Computed values

Crystal, Symmetry, Case, Theory, Remark, Result
amorphous Hf0.5Zr0.5O2 film on amorphous SiO2, -, O atom (bonded to 2 Hf at 2.04 to 2.21 Å and 1 Zr at 2.06 Å; 5.1 Å from the defect's centre; 2.8 Å into the amorphous Hf0.5Zr0.5O2 from the interface) at an O vacancy (charge -2; 5.6 Å into the amorphous Hf0.5Zr0.5O2 from the interface) in a stack, HSE06 ΔSCF, atoms' shifts narrowly missed their lab check; one small model of the interface; includes a wider rearrangement of the stack, O 1s BE shift vs. the same atom without the defect -0.26 eV
copper (Cu), #225, "cleavage through a sheet of Bi on Cu sites in the (111) plane, 18.09 Bi per nm² or 1 per primitive cell of the plane, neutral cell, cut between atomic planes 2.06 Å apart", r²SCAN+rVV10 on r²SCAN geometries, the same calculation in r2SCAN missed its lab check; the guests by themselves already part the crystal, "change in relaxed cleavage energy per bismuth atom (energy of segregation from the crystal to the cleaved surface, negative means embrittlement) -0.77 eV; relative shift of the relaxed separation work from the pure-crystal value -59.9 %"
β-Si3N4(10-10) with 4.5 NH2 and 4.5 NH per nm², -, "Si atom (bonded to 2 H and 2 Cl, and to 2 N of the surface) of intact adsorbed SiH2Cl2, coverage 0.76 per nm²", HSE06 ΔSCF on r²SCAN+rVV10 geometries, "its lab check passed, but had no case like this", binding energy Eb of the silicon 2p3/2 level with respect to the vacuum level of the surface without adsorbates (calibrated to one measured line) 105.48 eV; EB(Si 2p3/2) − EB(substrate Si 2p3/2) -0.11 eV
HCOOH* → HCO* + OH* on Mo(110) precovered with 5.3 I atoms/nm², -, 1.12 nm² cell, rev-vdW-DF2, "not checked against measurements; the layer rearranges into a higher form than its reference, and a lower one may exist", reaction energy for separately adsorbed reactants and products -1.24 eV
a-Ga-Zn-O (cation ratio Ga:Zn = 1:1), -, "Ga atom (bonded to 5 O at 1.86 to 2.14 Å), defect-free, quenched sample 4", HSE06 on r²SCAN geometries, such values missed their lab check; a learned potential made the glass, ⁷¹Ga QCC (C_Q) 13.0 MHz
Al vacancy in the near-interface region of SiO2 on polar-face Al0.25Ga0.75N, -, "5.8 Å into the Al0.25Ga0.75N from interface 1, the metal face, (0001), of Al0.25Ga0.75N against SiO2, at a site bonded to 4 N", r2SCAN, one site in one model; not converged with the cell's size; an unsure charge correction; the same calculation in HSE06 missed its lab check, effective correlation energy U for defect charge q = -2 0.40 eV
a-In-Ga-O (cation ratio In:Ga = 1:1), -, "O atom (bonded to 1 In and 2 Ga; 2.38 Å from the defect) at interstitial H (charge -1; as H on metal; nearest metals Ga at 1.8 Å, In at 1.9 Å, In at 3.0 Å, In at 3.6 Å and In at 3.7 Å)", LAK on r²SCAN geometries, such values missed their lab check; a learned potential made the glass; usually not the lowest form at this charge; includes a lasting rearrangement of the glass, C_Q(¹⁷O) 6.18 MHz
quartz (silicon(IV) oxide), #154, "complex of the Na interstitial and a substitutional N impurity at the O site (Na(i)–N(O)), charge +1, spin 1/2, about C1 symmetry, nucleus: Na with 5 O at 2.16 to 2.53 Å and 1 N at 2.43 Å, part of the defect, 2.43 Å from the atom with the most spin", HSE06, the isotropic part lacks core polarization, a_iso(²³Na) -4.74 MHz; ²³Na axial hyperfine parameter b (with A∥ = a + 2b) 0.71 MHz